Computed values

When CuGaSeS (space group Cc, #9) is calculated with r2SCAN, the transverse wave speed c_T in a polycrystalline solid is 2.660 km/s and the Debye temperature from elastic constants is 325.1 K. When La2HfZrO7 (space group Cm, #8) is calculated with MACE-MPA-0 (machine-learned potential), the transverse wave speed c_T in a polycrystalline solid is 2.114 km/s and the Debye temperature from elastic constants is 268.5 K. We ran PET-OMAD-S (machine-learned potential) on 2H-GaSb and found that its transverse wave speed c_T in a polycrystalline solid is 2.175 km/s and its Debye temperature from elastic constants is 235.8 K. When GaSb (F-43m) is measured, the transverse speed of sound is 2.52 km/s and the Debye temperature is 266 K. We ran r2SCAN on Ga3NP2 (space group Imm2, #44) and found that its transverse wave speed c_T in a polycrystalline solid is 3.822 km/s and its Debye temperature from elastic constants is 491.8 K. We ran r2SCAN on Y2VAsO8 (space group I-4m2, #119) and found that its transverse wave speed c_T in a polycrystalline solid is 3.537 km/s and its Debye temperature from elastic constants is 498.5 K. When Ga2BAlN3P (space group Pm) is calculated with HSE06, the transverse wave speed c_T in a polycrystalline solid is 5.035 km/s and the Debye temperature from elastic constants is 738.7 K. When YTl2BiSeS3 (space group Pm, #6) is calculated with SevenNet-0 (machine-learned potential), the transverse wave speed c_T in a polycrystalline solid is 1.553 km/s and the Debye temperature from elastic constants is 170.3 K. When CeNiAs (space group P6_3/mmc, #194) is calculated with PBEsol, the transverse wave speed c_T in a polycrystalline solid is 2.565 km/s and the Debye temperature from elastic constants is 322.4 K. When Y6P3Te2S (space group C2/m, #12) is calculated with PET-OMAD-S (machine-learned potential), the transverse wave speed c_T in a polycrystalline solid is 3.051 km/s and the Debye temperature from elastic constants is 350.8 K. We ran PET-MAD-S 1.6 (machine-learned potential) on ordered Sn0.5Ge0.5S2 (space group Pc, #7) and found that its transverse wave speed c_T in a polycrystalline solid is 2.038 km/s and its Debye temperature from elastic constants is 226.8 K. We ran MACE-MPA-0+D3(BJ) (machine-learned potential) on Ba3MgCd2O6 (space group C2, #5) and found that its transverse wave speed c_T in a polycrystalline solid is 2.030 km/s and its Debye temperature from elastic constants is 255.1 K. When Ni9CdIn2 (space group P-3m1) is calculated with PBEsol, the transverse wave speed c_T in a polycrystalline solid is 2.704 km/s and the Debye temperature from elastic constants is 389.2 K. We ran r2SCAN on ordered AgAlSe0.5S1.5 (space group C2, #5) and found that its transverse wave speed c_T in a polycrystalline solid is 2.150 km/s and its Debye temperature from elastic constants is 257.7 K. We ran HSE06 on Ge3Si4C7 (space group R3m, #160) and found that its transverse wave speed c_T in a polycrystalline solid is 6.391 km/s and its Debye temperature from elastic constants is 943.0 K. When SrAg2SiS4 (space group I222, #23) is calculated with PBEsol, the transverse wave speed c_T in a polycrystalline solid is 2.071 km/s and the Debye temperature from elastic constants is 250.5 K. When ordered Rb2PdSe0.5S1.5 (space group Cm, #8) is calculated with PBEsol, the transverse wave speed c_T in a polycrystalline solid is 1.896 km/s and the Debye temperature from elastic constants is 211.6 K. We ran PBEsol on Rb2CaSnO4 (space group P2/m, #10) and found that its transverse wave speed c_T in a polycrystalline solid is 2.992 km/s and its Debye temperature from elastic constants is 394.9 K. We ran PET-MAD-S 1.6 (machine-learned potential) on ordered Mo2Si0.75Ge0.25 (space group P422, #89) and found that its transverse wave speed c_T in a polycrystalline solid is 3.640 km/s and its Debye temperature from elastic constants is 493.7 K. We ran PBEsol on ZnGa2STe3 (space group P1) and found that its transverse wave speed c_T in a polycrystalline solid is 2.038 km/s and its Debye temperature from elastic constants is 223.5 K. When ordered TiRh2Si0.5Ge0.5 (space group Cmmm, #65) is calculated with HISS, the transverse wave speed c_T in a polycrystalline solid is 3.331 km/s and the Debye temperature from elastic constants is 466.1 K. We ran PBEsol on AuInSe2 (space group C2, #5) and found that its transverse wave speed c_T in a polycrystalline solid is 1.125 km/s and its Debye temperature from elastic constants is 127.8 K. When SrCa2Cd3O6 (space group C2/m) is calculated with MACE-MPA-0+D3(BJ) (machine-learned potential), the transverse wave speed c_T in a polycrystalline solid is 3.012 km/s and the Debye temperature from elastic constants is 415.3 K. When GaB2As2Sb (space group P3m1, #156) is calculated with PBEsol, the transverse wave speed c_T in a polycrystalline solid is 3.519 km/s and the Debye temperature from elastic constants is 442.5 K. We ran PBEsol on B4PAs2Sb (space group Pmm2, #25) and found that its transverse wave speed c_T in a polycrystalline solid is 4.863 km/s and its Debye temperature from elastic constants is 660.3 K.